| Compound | System | Functional | Remark | Result |
|---|---|---|---|---|
| CH3CH2I* → CH3CHI* + H* on Mo(110) already carrying 1.8 × 10¹⁴ CH2CHCHCH2/cm² | 1.12 nm² surface supercell | optB88-vdW//rev-vdW-DF2 | the same calculation in rev-vdW-DF2 missed its lab check on clean surfaces' barriers; the layer has a lower arrangement that the search missed; only an estimate, as no saddle converged; a reactant or product has no intact minimum; further bonds break past the saddle | activation barrier from the adsorbed reactant 0.20 eV |
| the reaction AlCl3* → AlCl2* + Cl* on Al-terminated θ-CuAl2(001) precovered with 6.8 I per nm² | 1.46 nm² cell | optB88-vdW//rev-vdW-DF2 | the same calculation in rev-vdW-DF2 missed its lab check on clean surfaces' barriers; the surface itself rearranges; the saddle has no imaginary mode on a rigid slab; the layer rearranges into a higher form than its reference, and a lower one may exist | activation barrier from the adsorbed reactant 1.04 eV |
| SiH2I2(ad) → SiHI2(ad) + H(ad) on Ni/Si-terminated NiSi(111) precovered with 5.2 × 10¹⁴ I atoms/cm² | 1.16 nm² surface supercell | rev-vdW-DF2 | this method missed its lab check on clean surfaces' barriers; it may split as it lands; the layer rearranges into a higher form than its reference, and a lower one may exist | activation barrier from the adsorbed reactant 0.72 eV |
| the reaction CH3CH2OH* → CH2CH2OH* + H* on Ru(0001) precovered with 2.9 PF3 per nm² | 1.02 nm² cell | rev-vdW-DF2 | this method missed its lab check on clean surfaces' barriers | activation barrier from the adsorbed reactant 0.61 eV; reverse activation barrier from the separately adsorbed products 0.79 eV; energy of the transition state less that on the clean surface, both relative to the gas -0.16 eV |